Computed values

r2SCAN run on AuSn2Sb2 (C222, #21) (remark: doubtful: the cells may differ in a second way, such as a distortion that only some of them made, so their differences needn't come from the stated change) finished: mean nearest-neighbor separation = 2.832 Å
SevenNet-0 (machine-learned potential) run on LiMg2Co3O8 (R3m, #160) (remark: without LO-TO splitting) finished: top zone-centre optical mode = 590 cm⁻¹
PBE run on Ni2PClBr2, 2D sheet finished: total magnetic moment per atom = 0.2 μ_B/atom
SevenNet-l3i5 (machine-learned potential) run on Ru2FeSi (Fm-3m) finished: cell volume per atom = 13 A^3/atom
PBE run on PtCdC2 (P4/nmm, #129), at 10 GPa finished: volumetric strain = -7.108 %
PBE+U run on Gd3Ni6Pb2 (Im-3m, #229) finished: maximum site-projected spin moment = 6.950 μ_B
rVV10 run on LiNa2CuSe2 (P-6m2, #187), (0001) in-plane biaxial strain of +1% finished: calculated Eg = 0.2 eV
PBE+D3(BJ) run on P-AuBr, (001) in-plane biaxial strain of +2.4% finished: average electron effective mass = 0.92 m₀
TPSS run on WMo2S6, 2D sheet, both in-plane lattice constants changed by +3.6% finished: E_vac − E_VBM = 5.7 eV
CHGNet 0.3.0 (machine-learned potential) run on MoCrSi2 (P2_1, #4), (100) in-plane biaxial strain of -1.6% finished: energy relative to the unstrained structure = 2.465 meV atom⁻¹, average in-plane stress (σxx + σyy)/2 (tensile > 0) = -1.918 GPa
LAK run on W4MoN5 (P-6m2) finished: cell volume per atom = 10 A^3/atom
PBE run on MoRuSe2Te2 (P2/m, #10), at 2 GPa finished: cell parameter a = 5.519 Å, unit cell dimension b = 3.614 Å, c-axis lattice parameter = 6.437 Å, mass density = 7.902 g/cc, mean nearest-neighbor separation = 2.554 Å, shortest Te–neighbor distance in the first coordination shell = 2.603 Å